DFT results

compound	symmetry	system	method	remark	static εr	experiment
Li2BaSnTe2Se2	Fmm2	-	GGA-PBEsol	doubtful	12.1	-
CsVOBr2Cl2	C2, monoclinic	-	GGA-PBEsol	doubtful	7.4	-
Zn2InGa3O8	R-3m, rhombohedral	-	GGA-PBEsol	-	11.8	-
Mg2CdZnTe4	P-4m2, tetragonal	(110) plane strained biaxially by +2%	LDA+U	-	9.7	-
CuNbO3	C2/m	+0.8% biaxial strain in the (001) plane	GGA-PBEsol	doubtful	18.4	-
CuAlI4	I-4, tetragonal	-	r²SCAN	-	5.2	-
SrBiBS4	C2/m, monoclinic	(100) plane strained biaxially by -2.4%	r²SCAN	-	27.3	-
KNa2TlBr3Cl	Pm, monoclinic	-	GGA-PBEsol	-	9.3	-
K4ZnSb2	R-3m, rhombohedral	+2% biaxial (10-10) strain at constant perpendicular cell length	GGA-PBEsol	doubtful	9.2	-
scheelite-type calcium molybdenum oxide	I4_1/a, tetragonal	uniaxial [001] strain of +1%	r²SCAN	-	10.9	unstrained CaMoO4 (I41/a): static permittivity = 9.5 (ceramic, microwave frequency, sintered with Y2O3-Li2O aid)
LiGaSeS	I2_12_12_1, orthorhombic	-	r²SCAN	-	7.7	-
Rb2NbSeCl5	I4mm, tetragonal	P = 4 GPa	r²SCAN	-	7.1	-
LiIn2NbO6	R3, rhombohedral	-	r²SCAN	-	16.1	-
LuBrI2	P2_1/m, monoclinic	-	GGA-PBEsol	-	7.1	-
Ag2Au2SnPbO4	C2, monoclinic	(001) plane strained biaxially by -1%	GGA-PBEsol	doubtful	16.4	-
BeCd2ZnTe4	R3m	-	GGA-PBEsol	doubtful	11.3	-